Computed values

Formula	Space group	Case	Method	Remark	Result
AgPdSc(100) surface	#107	slab thickness = 8.5 Å	DFT-HSE06	doubtful: it includes the strain energy of another functional's geometry	surface formation energy 1.47 J m⁻²
Ba2CaFeSe6	C2/m	-	DFT-PBEsol	-	density of electronic states g(E) within roughly 0.4 eV on either side of the Fermi level 0.356 states/eV per atom; spin polarization P close to the Fermi level -58.69 %; highest spin magnetic moment among all atomic sites 2.949 Bohr magnetons
Ba3O(110) surface	#67	slab thickness = 6.0 Å	PBEsol+D3(BJ)	-	electron work function 2.19 eV
AgIn6Bi	P4/mmm	-	DFT (LDA)	-	density of electronic states g(E) within roughly 0.4 eV on either side of the Fermi level 0.424 states/eV per atom
NiPtS4	#10	nanosheet, layer number N = 1	rMS-RPBEl	-	computed lowest direct band-gap energy E_dir 0.923 eV
Au4Y3Si4	#71	-	DFT-PBEsol	-	bulk modulus K 121 GPa
K3H2GeNO3	#2	V_H^0 (site 2 of 2), 40-site supercell	DFT (LDA)	-	cell spin magnetic moment 1 Bohr magnetons; highest spin magnetic moment among all atomic sites 0.690 Bohr magnetons
Al7Co3MoTa	#1	Si_Al (next to 10 Al, 1 Mo and 1 Ta), substitution level 1/21	MACE-MPA-0 (machine-learned potential)	-	substitution energy 0.23 eV
Sc5As4Se(010) surface	#71	slab thickness = 10.8 Å	r²SCAN+SOC	-	computed band gap 0.00 eV
InPtF6	#12	Sn_In, substitution level 1/4	rVV10	-	unit-cell parameter a 5.456 angstrom; b 8.243 angstrom; cell length c 5.348 angstrom; mean distance between the dopant and its 6 nearest neighbours 2.263 angstrom; relative variation of the volume per atom 0.579 %
AlCo5NbTi	#123	Al_Co^0 (next to 8 Co and 4 Nb), 32-site supercell	SOGGA11	-	density of electronic states g(E) within roughly 0.4 eV on either side of the Fermi level 0.572 states/eV per atom; cell spin magnetic moment 0.002 Bohr magnetons; highest spin magnetic moment among all atomic sites 0.001 Bohr magnetons
Ga2Si2O7	C2/m	(110) surface, 4.8 Å film	DFT-r2SCAN	-	surface formation energy 0.67 J m⁻²